When ordered Hf3Te0.5Se1.5 (No. 38) is calculated with r2SCAN+D3(BJ), the avg. distance from Se to its 5 NNs is 2.741 Å.
When ScCuSSe (No. 12) is calculated with DFT-HSE06, the avg. distance from Se to its 5 NNs is 2.621 Å.